First-principles data

Formula, Symmetry, Functional, Largest clamped Pockels coefficient r [pm/V], Largest clamped n³r over the permittivity along the field [pm/V], Clamped n³r in the best direction [pm/V]
LiO4Rb2V, "Cmc21, no. 36", "at 0 K, r2SCAN", 2.98, 1.85, 13.9
AlCaO5Ta, "C2/c, no. 15", "at 0 K, the Pockels tensor", 0.00, 0.00, 0.0